compound  space group  theory  plasma frequency [eV]  rms Fermi velocity [×10⁵ m/s]  resistivity times mean free path [×10⁻¹⁶ Ω m²]  lowest plasma frequency [eV]  highest plasma frequency [eV]  resistivity times mean free path along best axis [×10⁻¹⁶ Ω m²]  experimental value
Hf$_{3}$CuC  Cmcm, #63  r²SCAN  2.86  3.70  23.1  2.41  3.53  16.0  -
Rh$_{6}$Sn$_{5}$B$_{2}$  P$\bar{6}$2m, #189  r²SCAN  3.36  5.26  24.5  3.25  3.57  23.5  -
La$_{7}$Co$_{2}$Bi$_{3}$  Cmmm, #65  r²SCAN+rVV10  2.45  3.27  29.7  1.77  3.05  20.9  -
In$_{3}$Sn  Immm, #71  r²SCAN  9.16  13.5  8.35  7.93  10.15  7.00  -
LaY  R3m, #160  r²SCAN  2.50  3.08  25.9  1.63  2.84  20.4  -
Sr$_{2}$PtSbN  P4/mmm, #123  r²SCAN+rVV10  4.80  9.02  19.4  1.28  8.11  6.92  -
Ta4NbRu5  P4/mmm  r²SCAN  4.75  4.27  10.4  3.51  5.26  8.83  -
palladium (Pd)  I4/mmm, #139  r²SCAN  8.19  5.18  4.49  8.12  8.33  4.36  Pd (Fm-3m): plasma energy = 5.67 eV (from infrared Drude fit, optical)
VSi2  I4/mmm  r²SCAN  4.98  5.64  11.4  4.43  5.23  10.7  VSi2 (P6222): plasma energy = 2.7 eV (optical)
Mg2AgZn6  C2/m  r²SCAN  6.29  10.5  13.8  5.67  6.80  11.9  -
Sc$_{3}$Mg$_{2}$Pd$_{4}$  P$\bar{3}$m1, #164  r²SCAN  3.63  3.42  13.9  3.23  3.81  13.1  -
YSc$_{6}$Mg  P$\bar{6}$m2, #187  r²SCAN  2.01  2.17  29.3  1.59  2.66  18.0  -